Within DD-RSH-CAM, Br(O) in rhombohedral TiBaO3 in R3m is found to have a distance between Br and its nearest neighbor Ti in the +1 charge state of 2.42 angstrom, an off-centre displacement of the Br atom at charge +1 of 0.08 angstrom, a distance between Br and its nearest neighbor Ti in the 0 charge state of 2.42 angstrom and an off-centre displacement of the Br atom at charge 0 of 0.07 angstrom.